Computed values

[DFT-r2SCAN] Sn4Au2PdCo (C2/m, #12), -2.4% biaxial strain in the (100) plane, other dimensions held: calculated band gap = 0.00 eV
[DFT-r2SCAN] MgCd2HgSe4 (P3m1): energy of formation = -0.80 eV/atom
[DFT-r2SCAN] TiKCs2F6 (Fm-3m, #225): calculated band gap = 0.00 eV
[rVV10] ordered Hf0.5Ti0.5SnSeTe3 (P1, #1) (remark: doubtful: it relaxed to a cell whose proportions differ from the given one's by over 8%): density of states within about 0.4 eV of the Fermi level = 0.552 states/eV per atom
[DFT-HSE06] In3Fe (P4_2/mnm, #136), on the lattice of RuIn3: net moment = 0.69 μB/atom
[TM] BaCuZn2 (Cmcm), +1.5% uniaxial strain along [100]: density of states within about 0.2 eV of the Fermi level = 0.529 states/eV per atom
[DFT-PBEsol] Mn5Si3 (P63/mcm), -0.5% biaxial strain in the (0001) plane (remark: doubtful: the average over energy may be far from the value at the Fermi level itself, and can even change the other way): density of states within about 0.4 eV of the Fermi level = 1.178 states/eV per atom
[MACE-MPA-0 (machine-learned potential)] MgGaF5 (C2/c), -1.2% biaxial strain in the (100) plane: energy relative to the unstrained cell = 1.953 meV/atom, mean in-plane stress, positive in tension = -2.167 GPa